{"formula": "Sc-doped m-ZrO2 (space group P21/c), 6.25 cat.% Sc, with 1.56% compensating and 1.56% uncompensated vacancies on the O sites", "case": "zero stress, one Zr30Sc2O62 special quasirandom structure (SQS)", "xc": "r2SCAN meta-GGA", "remark": "not checked against measurements", "mean static dielectric constant at fixed strain": 19.8, "average ion-clamped dielectric constant ε_∞": 4.97, "lowest principal static κ at fixed strain": 16.7, "ε_2^S (static, ε_1^S ≤ ε_2^S ≤ ε_3^S, principal values)": 20.6, "ε_max^S (static, largest principal value)": 22.0}
{"formula": "P21/c monoclinic phase of Hf0.5Zr0.5O2 with Si dopants occupying 6.25% of cation sites", "case": "zero stress, one Hf15Zr15Si2O64 special quasirandom structure (SQS)", "xc": "DFT (PBEsol)", "mean static dielectric constant at fixed strain": 18.8, "lowest principal static κ at fixed strain": 16.2, "ε_2^S (static, ε_1^S ≤ ε_2^S ≤ ε_3^S, principal values)": 19.0, "ε_max^S (static, largest principal value)": 21.0}
{"formula": "P42/nmc tetragonal ZrO2, Mg on 3.12% of cation sites, compensating O vacancies on 1.56% of O sites", "case": "in-plane lattice fixed to the polar phase's (001) plane at -3% biaxial strain, most stable orientation of this phase, one Zr31MgO63 special quasirandom structure", "xc": "r2SCAN meta-GGA", "remark": "the same calculation in r2SCAN+rVV10 missed its lab check", "mean static dielectric constant at fixed strain": 42.5, "through-thickness static dielectric constant κ at constant strain, for a film with its fourfold axis along the normal": 18.5, "lowest principal static κ at fixed strain": 18.5, "ε_2^S (static, ε_1^S ≤ ε_2^S ≤ ε_3^S, principal values)": 49.1, "ε_max^S (static, largest principal value)": 60.0}
{"formula": "polar orthorhombic (Pca21) Hf0.5Zr0.5O2 with Sc on 12.5% of the cation sites and Nb on 12.5% of the cation sites", "case": "stress-free, one quasi-random Hf12Zr12Sc4Nb4O64 cell", "xc": "HSE06 hybrid DFT", "mean static dielectric constant at fixed strain": 24.8, "ε_11^S (static, a = long axis)": 21.2, "static relative permittivity ε_r along the b axis at constant strain": 26.8, "polar-axis (c) static dielectric constant, strain-clamped": 26.4}